Simulation summary

aqueous [Ru(C3H4N2)2(OH)(H2O)3]²⁺ (octahedral, doublet, ligand bound by 2 ring N, protonated at ring N ×2; ligand, in any protonation state: pyrazole) was studied in ωB97M-V/SMD//B3LYP-D4 with no outer waters, where its E_HOMO equals -9.255 eV, its lowest unoccupied MO energy (orbital may be spatially diffuse) equals -0.966 eV, its continuum solvation energy equals -809.9 kJ mol⁻¹ and its electric dipole moment with respect to the center of mass equals 10.86 D.
[Mn(C2H8N2)2(H2O)2]2+ (solvent: water) (octahedral, sextet, ligand bound by 4 amine N; ligand, in any protonation state: ethylenediamine) was studied in ωB97M-V/SMD//B3LYP-D4 with no outer waters, where its E_HOMO equals -8.394 eV, its lowest unoccupied MO energy (orbital may be spatially diffuse) equals 0.610 eV, its continuum solvation energy equals -768.3 kJ mol⁻¹ and its electric dipole moment with respect to the center of mass equals 2.06 D.
Within ωB97M-V/SMD//B3LYP-D4 with no outer waters, [Co(C5H7O2)(OH)(H2O)3]+ (solvent: water) (octahedral, singlet, ligand bound by 2 carbonyl O; ligand, in any protonation state: acetylacetonate) is found to have an E_HOMO of -9.243 eV, a lowest unoccupied MO energy (orbital may be spatially diffuse) of 0.000 eV, a continuum solvation energy of -286.9 kJ mol⁻¹ and an electric dipole moment with respect to the center of mass of 5.79 D.
[Zn(NH2OH)3(H2O)3]2+ (solvent: water) (octahedral, singlet, ligand bound by 1 O on N and 2 amine N, protonated at O on N ×2 and amine N; ligand, in any protonation state: hydroxylamine) was studied in ωB97M-V/SMD//B3LYP-D4 with no outer waters, where its E_HOMO equals -10.291 eV, its lowest unoccupied MO energy (orbital may be spatially diffuse) equals 0.486 eV, its continuum solvation energy equals -871.0 kJ mol⁻¹ and its electric dipole moment with respect to the center of mass equals 10.69 D.
Within ωB97M-V/SMD//B3LYP-D4 with no outer waters, [VO2(C2H4O2)2(H2O)2]+ (solvent: water) (distorted octahedral, singlet, ligand bound by 2 carboxyl O, protonated at carboxyl O ×2; ligand, in any protonation state: acetate) is found to have an E_HOMO of -10.938 eV, a lowest unoccupied MO energy (orbital may be spatially diffuse) of -0.639 eV, a continuum solvation energy of -306.9 kJ mol⁻¹ and an electric dipole moment with respect to the center of mass of 7.77 D.
the [Pt(C5H7O2)(OH)(H2O)] species in an aqueous medium (square planar, singlet, ligand bound by 2 carbonyl O; ligand, in any protonation state: acetylacetonate) was studied in ωB97M-V/SMD//B3LYP-D4 with no outer waters (remark: a structure keeps a stray imaginary mode), where its E_HOMO equals -8.511 eV, its lowest unoccupied MO energy (orbital may be spatially diffuse) equals 0.561 eV, its continuum solvation energy equals -87.0 kJ mol⁻¹ and its dipole moment μ equals 6.33 D.
aqueous [TiCl5(H2O)]²⁻ (octahedral, doublet) was studied in ωB97M-V/SMD//B3LYP-D4 with no outer waters, where its E_HOMO equals -7.888 eV, its lowest unoccupied MO energy (orbital may be spatially diffuse) equals 0.627 eV, its continuum solvation energy equals -720.7 kJ mol⁻¹ and its electric dipole moment with respect to the center of mass equals 7.91 D.
Within ωB97M-V/SMD//B3LYP-D4 with no outer waters, the [Pt(C2H6NO)(OH)3(H2O)] species in an aqueous medium (octahedral, singlet, ligand bound by 1 alcohol O and 1 amine N; ligand, in any protonation state: ethanolamine) is found to have an E_HOMO of -9.492 eV, a lowest unoccupied MO energy (orbital may be spatially diffuse) of 0.440 eV, a continuum solvation energy of -153.3 kJ mol⁻¹ and a dipole moment μ of 9.04 D.
Within ωB97M-V/SMD//B3LYP-D4 with no outer waters, [Bi(C4H5O6)(H2O)7]2+ (solvent: water) (square antiprismatic, singlet, ligand bound by 1 carboxyl O, protonated at alcohol O ×2 and carboxyl O; ligand, in any protonation state: L-tartrate) is found to have an E_HOMO of -10.506 eV, a lowest unoccupied MO energy (orbital may be spatially diffuse) of 0.441 eV, a continuum solvation energy of -945.4 kJ mol⁻¹ and an electric dipole moment with respect to the center of mass of 18.42 D.
Within ωB97M-V/SMD//B3LYP-D4 with no outer waters, aqueous [VF2(OH)2(H2O)2]⁻ (distorted octahedral, triplet) is found to have an E_HOMO of -8.131 eV, a lowest unoccupied MO energy (orbital may be spatially diffuse) of 0.722 eV, a continuum solvation energy of -383.3 kJ mol⁻¹ and an electric dipole moment with respect to the center of mass of 11.32 D.
the [Hg(CH2N5)2(H2O)2] species in an aqueous medium (distorted seesaw, singlet, ligand bound by 2 ring N; ligand, in any protonation state: 5-aminotetrazolate) was studied in ωB97M-V/SMD//B3LYP-D4 with no outer waters, where its E_HOMO equals -9.081 eV, its lowest unoccupied MO energy (orbital may be spatially diffuse) equals 0.645 eV, its continuum solvation energy equals -166.4 kJ mol⁻¹ and its dipole moment μ equals 3.93 D.
Within ωB97M-V/SMD//B3LYP-D4 with no outer waters, [Cu(C6H5O3)(H2O)4]+ (solvent: water) (octahedral, doublet, ligand bound by 1 carbonyl O and 1 phenolic O; ligand, in any protonation state: maltolate) is found to have an E_HOMO of -8.369 eV, a lowest unoccupied MO energy (orbital may be spatially diffuse) of -0.376 eV, a continuum solvation energy of -269.9 kJ mol⁻¹ and an electric dipole moment with respect to the center of mass of 4.07 D.
the [La(SO4)(OH)(H2O)6] species in an aqueous medium (distorted dodecahedral, singlet, ligand bound by 1 sulfuryl O; ligand, in any protonation state: sulfate) was studied in ωB97M-V/SMD//B3LYP-D4 with no outer waters, where its E_HOMO equals -9.886 eV, its lowest unoccupied MO energy (orbital may be spatially diffuse) equals 0.395 eV, its continuum solvation energy equals -411.6 kJ mol⁻¹ and its dipole moment μ equals 26.92 D.
Within ωB97M-V/SMD//B3LYP-D4 with no outer waters, TiF(OH)3(H2O)2⁻ (aq) (distorted octahedral, doublet) is found to have an E_HOMO of -6.832 eV, a lowest unoccupied MO energy (orbital may be spatially diffuse) of 0.672 eV, a continuum solvation energy of -388.9 kJ mol⁻¹ and an electric dipole moment with respect to the center of mass of 11.34 D.
the [Ag(C2HO4)(H2O)2] species in an aqueous medium (distorted T-shaped, singlet, ligand bound by 1 carboxyl O, protonated at carboxyl O; ligand, in any protonation state: oxalate) was studied in ωB97M-V/SMD//B3LYP-D4 with no outer waters, where its E_HOMO equals -9.723 eV, its lowest unoccupied MO energy (orbital may be spatially diffuse) equals 0.365 eV, its continuum solvation energy equals -115.1 kJ mol⁻¹ and its dipole moment μ equals 13.56 D.
Within ωB97M-V/SMD//B3LYP-D4 with no outer waters, aqueous [Mn(C2H4NO2)2(H2O)2] (distorted octahedral, sextet, ligand bound by 2 amine N and 2 carboxyl O; ligand, in any protonation state: glycinate) is found to have an E_HOMO of -8.382 eV, a lowest unoccupied MO energy (orbital may be spatially diffuse) of 0.604 eV, a continuum solvation energy of -260.2 kJ mol⁻¹ and a dipole moment μ of 21.93 D.
[VO(C2H4NO2)(H2O)3]+ (solvent: water) (distorted octahedral, doublet, ligand bound by 1 amine N and 1 carboxyl O; ligand, in any protonation state: glycinate) was studied in ωB97M-V/SMD//B3LYP-D4 with no outer waters, where its E_HOMO equals -10.163 eV, its lowest unoccupied MO energy (orbital may be spatially diffuse) equals 0.250 eV, its continuum solvation energy equals -413.6 kJ mol⁻¹ and its electric dipole moment with respect to the center of mass equals 17.61 D.
Within ωB97M-V/SMD//B3LYP-D4 with no outer waters, aqueous [Ru(C2H4NO2)(OH)(H2O)3] (octahedral, singlet, ligand bound by 1 amine N and 1 carboxyl O; ligand, in any protonation state: glycinate) is found to have an E_HOMO of -7.052 eV, a lowest unoccupied MO energy (orbital may be spatially diffuse) of 0.607 eV, a continuum solvation energy of -227.2 kJ mol⁻¹ and a dipole moment μ of 16.16 D.
Within ωB97M-V/SMD//B3LYP-D4 with no outer waters, the Si(C3H2O4)2(OH)2²⁻ ion in water solution (octahedral, singlet, ligand bound by 4 carboxyl O; ligand, in any protonation state: malonate) is found to have an E_HOMO of -9.946 eV, a lowest unoccupied MO energy (orbital may be spatially diffuse) of 0.878 eV, a continuum solvation energy of -730.1 kJ mol⁻¹ and an electric dipole moment with respect to the center of mass of 5.93 D.
the Ce(C3H2O4)2(OH)(H2O)2²⁻ ion in water solution (distorted pentagonal bipyramidal, doublet, ligand bound by 4 carboxyl O; ligand, in any protonation state: malonate) was studied in ωB97M-V/SMD//B3LYP-D4 with no outer waters, where its E_HOMO equals -7.993 eV, its lowest unoccupied MO energy (orbital may be spatially diffuse) equals 0.608 eV, its continuum solvation energy equals -814.1 kJ mol⁻¹ and its electric dipole moment with respect to the center of mass equals 16.94 D.